Computed values

LaMgNi2 (Pnma) by DFT-r2SCAN => imaginary dielectric function ε2 (interband only) at 3 eV 13, imaginary dielectric function ε2 (interband only) at 5 eV 4.6
SnCrMnO6 (P42nm) by r²SCAN+U => conduction-band density-of-states effective mass 17 m0, effective density of states at the conduction band edge at room temperature 1.8e+21 cm^-3, energy distance to the next-lowest conduction band with the same spin orientation 0.00 eV, effective hole mass 8.9 m0, valence band DOS mass 5.5 m0, valence-band effective DOS at room temperature 3.2e+20 cm^-3